Calculated properties

The reaction O-H* + Ru(EtCp)2 → O-Ru(EtCp)* + EtCpH (Ru(EtCp)2 = bis(ethylcyclopentadienyl)ruthenium) at a full inhibitor layer of hexamethyldisilazane (bound by SiMe3(NHSiMe3) + H* → SiC3H9* + SiC3H11N; 0.7 per nm²) on methylated amorphous SiO2 with 2.8 Si-CH3/nm² and 1.4 OH/nm² (model of SiOCH) (supercell area of 1.45 nm²) was studied in r2SCAN+rVV10 (remark: one patch of a glass that a learned potential made; the slab may have a lower form), where its reacting H···C separation at the transition state equals 1.35 Å, its reacting Ru···O separation at the transition state equals 2.15 Å, its reacting O···H separation at the transition state equals 1.26 Å, its smallest of 5 reacting Ru–C interatomic distances at the saddle point equals 2.30 Å and its reacting ruthenium–carbon distance at the transition state, longest of 5 equals 3.09 Å.